Simulation summary

When α-phase Ga2O3 (space group R-3c) with 6.25% of the Ga atoms replaced by Zr (2.6×10²¹ cm⁻³) (periodic neutral impurities, r2SCAN lattice of the undoped host, spin-orbit coupling neglected) is calculated with TASK on r²SCAN geometries (remark: not checked against measurements; dopant states pin the Fermi level, so the carrier count is an estimate), the mean energy of the lowest Zr d level in the conduction band above the valence band edge is 6.42 eV, the bottom of the lowest-lying zirconium d band within the conduction band, with respect to the VBM is 6.31 eV, the top of the lowest resonant Zr d band in the CB, measured from the VBM is 6.46 eV, the filling of the lowest Zr d level in the conduction band is 6 % and the Zr-projected weight of the lowest Zr d state in the conduction band is 65 %.